Calculated properties

When Cu₂MoS₄ (space group P4̄2m, #111) is calculated with r²SCAN, the refractive indices for light polarised (across c) is 2.687 and the refractive indices for light polarised (along c) is 2.170. We ran r2SCAN + SOC on electron carriers in HoHO (space group F4̄3m, #216) and found that its Seebeck coefficient at 900 K (doping 1e+18 per cm³) is -775 μV/K, its Seebeck coefficient at 900 K (doping 1e+19 per cm³) is -576 μV/K, its Seebeck coefficient at 900 K (doping 1e+20 per cm³) is -380 μV/K and its Seebeck coefficient at 900 K (doping 1e+21 per cm³) is -202 μV/K.